DFT results

formula  symmetry  system  functional  remark  E_form [eV atom⁻¹]
SrGe2I3Br3  Cm  -  PET-MAD-S 1.6 (machine-learned potential)  doubtful: it includes the strain energy of another functional's geometry  -1.1
WMnFeAl  F-43m, no. 216  -  r²SCAN  -  -0.1
MoIr8  I4/mmm, no. 139  -  GGA-PBEsol  -  -0.1
SrHfPt  P4/nmm, no. 129  -  GGA-PBEsol  -  -0.7
AgCu9  P4/m, no. 83  -  SOGGA  doubtful: it includes the strain energy of another functional's geometry  0.0
ReOF2  C2/m, no. 12  nanosheet, layer number N = 1  HSE06  doubtful: it includes the strain energy of another functional's geometry  -1.8
In4Sn4Bi3Sb  P3m1, no. 156  -  GGA-PBEsol  -  0.0
Ag2RuBr6  R-3, no. 148  -  rVV10  -  -0.6
NiCu2  P-3m1  -  mBEEF  doubtful: it includes the strain energy of another functional's geometry  0.0
TiMo3N4  P63/mmc  -  r2SCAN+D3(BJ)  -  -0.9
SnGe2Te3  P21/m, no. 11  -  LDA  doubtful: it includes the strain energy of another functional's geometry  -0.1
ordered TiTa0.5Nb0.5C  P3m1, no. 156  -  MS-B86bl  doubtful: it includes the strain energy of another functional's geometry  -0.6
ordered Hf0.5Zr0.5STe  P2/m, no. 10  -  MACE-MPA-0+D3(BJ) (machine-learned potential)  -  -1.2
Zr4Ag3Pd5Sn4  P-43m  -  MACE-MPA-0 (machine-learned potential)  -  -0.5
CoGeTe  Pbca, no. 61  -  GGA-PBEsol  -  -0.3
ordered LaRuIrAs0.5P1.5  C2, no. 5  -  MACE-MPA-0 (machine-learned potential)  -  -1.0
LaUAs2  P4/mmm  -  GGA-PBEsol  -  -1.0
Mg2Sc2Cu  I4/mmm  -  SCAN+rVV10  doubtful: it includes the strain energy of another functional's geometry  -0.2
BaMg2Ga6  Immm, no. 71  -  TM  doubtful: it includes the strain energy of another functional's geometry  -0.3
ordered In0.8Ga0.2P0.2As0.8  Cm, no. 8  -  HSE06  -  -0.4
InSeO3F  P-1, no. 2  -  SevenNet-0 (machine-learned potential)  -  -1.4
SrLaCuSe3  P21/m, no. 11  -  HSE06  -  -1.8
HfTa4Si3  I4/mcm  -  WC  doubtful: it includes the strain energy of another functional's geometry  -0.6
RbNaHg2Br6  R-3  -  GGA-PBEsol  -  -1.1
Ba2MnSi3  Fmmm, no. 69  -  HSE06  -  -0.4
Ba2Bi3SbO8  Cm  -  MACE-MPA-0+D3(BJ) (machine-learned potential)  -  -1.9
Hf2Ni2GaBi  I-42d, no. 122  -  r2SCAN-L  doubtful: it includes the strain energy of another functional's geometry  -0.5
TaWMoSe6  Cm, no. 8  nanosheet, layer number N = 1  r2SCAN+D3(BJ)  -  -0.7
Sc8PdCu2  C2/m, no. 12  -  PET-MAD-S 1.6 (machine-learned potential)  -  -0.3
ZrTi5N  Cm, no. 8  -  r²SCAN  -  -0.6
BaPt4B4  I4/m, no. 87  -  GGA-PBEsol  -  -0.4
YScAs  P4/nmm, no. 129  -  LDA  doubtful: it includes the strain energy of another functional's geometry  -1.1